| Compound | Symmetry | System | Method | Remark | Result |
|---|---|---|---|---|---|
| tetragonal NiAu₃ | P4/mmm | - | LDA | - | density of states within about 0.2 eV of the Fermi level 0.510 states/eV per atom; mean Fermi velocity 5.759 10⁵ m/s |
| TiPt5P | P4/mmm | on the lattice of ScPt5P | HSE | - | density of states within about 0.2 eV of the Fermi level 0.412 states/eV per atom |
| orthorhombic Ti₃Os | Immm | - | GGA-PBEsol | - | density of states within about 0.2 eV of the Fermi level 1.092 states/eV per atom; mean Fermi velocity 2.754 10⁵ m/s; shear modulus (Hill average) 86.08 GPa; Young's modulus (Hill average) 220.9 GPa; Poisson's ratio (Hill average) 0.283; longitudinal speed of sound in a polycrystal 5.606 km/s |
| V3Fe5 | R32 | - | r2SCAN+rVV10 | doubtful | density of states within about 0.2 eV of the Fermi level 0.557 states/eV per atom; spin polarisation near the Fermi level -2.58 %; largest spin moment on one atom 2.421 μB |
| rhombohedral Lu₂AsBi | R3̄m | -1.2% biaxial strain in the (0001) plane | PBEsol+D3 | - | density of states within about 0.2 eV of the Fermi level 0.195 states/eV per atom; mean Fermi velocity 6.917 10⁵ m/s |
| orthorhombic TaSi₂ | Fddd | +4.5% shear strain between [100] and [001] | optB88-vdW | - | density of states within about 0.2 eV of the Fermi level 0.281 states/eV per atom |
| orthorhombic TaPt₂ | Immm | - | r²SCAN | - | density of states within about 0.2 eV of the Fermi level 0.493 states/eV per atom; mean Fermi velocity 6.416 10⁵ m/s; Drude plasma energy (mean over directions) 6.186 eV; resistivity times mean free path, ρλ (mean over directions) 9.212 10⁻¹⁶ Ω m²; energy relative to the I4/mmm structure 13.96 meV/atom |
| orthorhombic CdSn₃O₄ | Amm2 | - | PBEsol+D3(BJ) | - | density of states within about 0.2 eV of the Fermi level 0.078 states/eV per atom |
| tetragonal Lu₂N | I4₁/amd | - | GGA-PBEsol | - | density of states within about 0.2 eV of the Fermi level 0.872 states/eV per atom; shear modulus (Hill average) 68.03 GPa; Young's modulus (Hill average) 167.8 GPa; elastic constant C11 208.5 GPa; elastic constant C12 57.88 GPa; elastic constant C13 68.12 GPa |
| tetragonal Ti₃Ga | I4/mmm | - | HISS | - | density of states within about 0.2 eV of the Fermi level 0.491 states/eV per atom; mean Fermi velocity 4.494 10⁵ m/s |
| tetragonal Rh₂Cu₃ | I4/mmm | at 16 GPa | rev-vdW-DF2+SOC | - | density of states within about 0.2 eV of the Fermi level 1.258 states/eV per atom; largest spin moment on one atom 0.210 μB; largest orbital moment on one atom, in size 0.016 μB |
| tetragonal CaTiPd₂ | P4/mmm | - | MS2 | - | density of states within about 0.2 eV of the Fermi level 0.712 states/eV per atom |